tetragonal (P42/nmc) Hf0.5Zr0.5O2 with Lu on 6.25% of the cation sites and compensating vacancies on 1.56% of the O sites, clamped to the polar phase's (111) plane at 0% biaxial strain, in its own lowest orientation, one quasi-random Hf15Zr15Lu2O63 cell by HSE06 on r2SCAN+rVV10 geometries (remark: not checked against measurements) => highest occupied level relative to that of the polar Pca2_1 film, aligned at the anions -0.08 eV, CBM relative to the polar Pca21 film's CBM, anion-aligned 0.73 eV